Calculated properties

According to DFT (LDA), MoWO6 (space group P4/mmm) (+0.5% biaxial strain in the (001) plane) (remark: without LO-TO splitting) has an ω_max(Γ) of 1009 1/cm.
At the SevenNet-0 (machine-learned potential) level, tetragonal BaSrIrO₄ (space group I4mm, no. 107) (biaxially strained by -2% in the (001) plane) shows a strain-induced change in total energy of 7.430 meV atom⁻¹ and a mean in-plane stress σ∥ (positive = tensile) of -4.252 GPa.
According to DFT-PBE, trigonal Cs₂AgCrCl₆ (space group P3̄m1, no. 164) (uniaxial strain ∥ [112̄0]: +2%) has a ⟨ε⊥⟩ of -0.365 %.
According to MACE-MPA-0+D3(BJ) (machine-learned potential), rhombohedral Co₄GeSi₃ (space group R3, no. 146) (uniaxial strain ∥ [112̄0]: +1%) has a strain-induced change in total energy of 1.146 meV atom⁻¹ and a uniaxial stress (tension positive) of 3.359 GPa.
According to CHGNet 0.3.0 (machine-learned potential), orthorhombic Pb₃HfTi₂O₉ (space group Cmmm, no. 65) has a volume per atom of 13 Å3/atom.
At the DFT-PBEsol level, NaPbI3 (space group Pm-3m) shows a bulk modulus K of 17 GPa.
According to DFT (LDA), rhombohedral GaAlO₃ (space group R32, no. 155) (remark: doubtful) has a direction-averaged hole mass mh (harmonic mean) of 1.460 m₀.
At the DFT-r2SCAN level, cubic MnCo₃ (space group Pm3̄m, no. 221) (remark: doubtful) shows a N(E) within ~0.2 eV of EF of 1.855 states/eV per atom and an average Fermi velocity of 2.267 10⁵ m/s.